[r2SCAN+D4] Hg9O8F2 in P-1: volumetric mass density = 10.23 g/cm3, energy relative to the most stable decomposition products = 24 meV per atom
[DFT-PBE] Th2UTe6 in Immm: volumetric mass density = 8.31 g/cm3, energy relative to the most stable decomposition products = 140 meV per atom, atomization energy per atom = 4.59 eV/atom, total density of states (TDOS) at E_F = 0.63 per eV per atom
[DFT-r2SCAN] Sr2TaWO6 in I4/m: volumetric mass density = 8.15 g/cm3, energy relative to the most stable decomposition products = 146 meV per atom, atomization energy per atom = 6.53 eV/atom
[r2SCAN+rVV10] FrBaSb in P4/nmm: volumetric mass density = 5.10 g/cm3, energy relative to the most stable decomposition products = 41 meV per atom
[DFT-r2SCAN] BaBe2(BO3)2 in C2: volumetric mass density = 3.76 g/cm3, energy relative to the most stable decomposition products = 65 meV per atom, atomization energy per atom = 6.44 eV/atom
[DFT-r2SCAN] Li3Ge2Si4N9 in P1: volumetric mass density = 3.69 g/cm3, energy relative to the most stable decomposition products = 16 meV per atom, atomization energy per atom = 5.14 eV/atom
[DFT-r2SCAN] PbFeO(BO3) in Pnma: volumetric mass density = 6.34 g/cm3, energy relative to the most stable decomposition products = 10 meV per atom, atomization energy per atom = 5.49 eV/atom
[DFT-r2SCAN] KLiCoS2 in P2_1/c: volumetric mass density = 2.78 g/cm3, energy relative to the most stable decomposition products = -34 meV per atom, atomization energy per atom = 3.74 eV/atom
[r2SCAN+rVV10] Ta3SBr7 in Cm: volumetric mass density = 6.85 g/cm3, energy relative to the most stable decomposition products = -29 meV per atom, atomization energy per atom = 4.59 eV/atom
[DFT-r2SCAN] Na6MgSeS3 in Pmn2_1: volumetric mass density = 2.13 g/cm3, energy relative to the most stable decomposition products = 26 meV per atom, atomization energy per atom = 3.11 eV/atom
[DFT-r2SCAN] Rb2AuSn in I-42m: volumetric mass density = 4.35 g/cm3, energy relative to the most stable decomposition products = 74 meV per atom, atomization energy per atom = 2.33 eV/atom
[DFT-r2SCAN] LiLaO2 in P21/c: volumetric mass density = 5.64 g/cm3, energy relative to the most stable decomposition products = 10 meV per atom, atomization energy per atom = 5.83 eV/atom